1. B2CIr6Nd [I4/mmm, No. 139]: r²SCAN+rVV10 (remark: 4f moments left out) net magnetization 0.00 Bohr magnetons per atom
2. AlB4NO6 [P63mc, No. 186]: r²SCAN computed lowest direct bandgap 8.47 eV
3. Ga3S2Se [C2/m, No. 12]: r²SCAN volume 32.5 Å^3/atom
4. AuHf [P4/nmm, No. 129]: r²SCAN computed E_g 0.00 eV
5. Be2N2Zn [R3m, No. 160]: HSE computed lowest direct bandgap 3.64 eV
6. manganese(IV) oxide [Pbcn, No. 60]: r²SCAN+U ρ 5.28 g/cm³, E_hull (compound itself excluded from the hull) 18 meV per atom; vs measured: MnO2 (pyrolusite, P42/mnm): density = 5.026 g/cm³ (given as specific gravity)
7. CoO4V [Cmcm, No. 63]: r²SCAN ρ 4.55 g/cm³, E_hull (compound itself excluded from the hull) 16 meV per atom, cohesive energy 5.44 eV/atom
8. RuSnW [F-43m, No. 216]: r²SCAN+rVV10 volume 18.6 Å^3/atom